GGA-PBE predicts that an atomically thin sheet of SnSiSSe3 (remark: doubtful) has an electron affinity χ of 5.60 eV. GGA-PBE predicts that PdPt3Ge2Si2 in Pm, No. 6 has a V/N of 16.1 Å³ per atom. GGA-PBEsol predicts that the SiTiN2(11-20) surface in R-3m, No. 166 (6.9 Å thin film) has a DOS within ~0.2 eV of E_F of 0.376 states/eV per atom. GGA-PBE gives Ti2HfCN2 in P3m1 a DOS within ~0.4 eV of E_F of 0.357 states/eV per atom. LDA gives an atomically thin sheet of 3R-MoSe2 (2-layer) (remark: doubtful) an electron affinity χ of 4.05 eV. LDA predicts that the SnSi3(0 0 1) surface in Cmcm, No. 63 (hydrogen-terminated film, 6.0 Å thick) has a computed E_gap of 1.37 eV. GGA-PBE predicts that Ag3In in P-6m2 (remark: doubtful) has a DOS within ~0.4 eV of E_F of 0.306 states/eV per atom. Experimentally, TiO2 (rutile, P42/mnm) has a mean surface energy of 2.2 J/m² (surface enthalpy). SevenNet-0 (machine-learned potential) gives the (0 0 1) face of TiO2(B) (12.7 Å thin film) an E_surf of 0.36 J/m^2. LDA predicts that Ta3NbO10 in Pm, No. 6 (remark: doubtful: it includes the strain energy of another functional's geometry) has an alloy formation enthalpy from the Pbam parent compounds Ta2O5 and Nb2O5 of 0.750 meV atom⁻¹. rev-vdW-DF2 gives the (11-20) surface of HfNbC2 in R-3m (6.4 Å film) (remark: doubtful: it includes the strain energy of another functional's geometry) an E_surf of 3.68 J/m^2. LDA predicts that Pt in Fm-3m (remark: doubtful) has a DOS within ~0.4 eV of E_F of 1.543 states/eV per atom. PBE0@PBE gives an atomically thin sheet of beta-GaS (4-layer) an electron affinity χ of 3.42 eV.